DFT results

When trigonal ILiO₆Pd (space group P-31c) is calculated with r2SCAN, the energy separation between the two highest valence bands is 0.00 eV. When monoclinic La₃PtRh (space group P2₁/m) is calculated with r2SCAN, the hyperbolic bandwidth is 0.00 eV and the mean interband ε″ (800–2500 nm) is 40.